Simulation summary

Task: estimate the DFT (r2SCAN) result for IrSbTe (No. 198) (remark: doubtful: two programs disagree under PBEsol).
Answer: mean electron effective mass 1.05 electron masses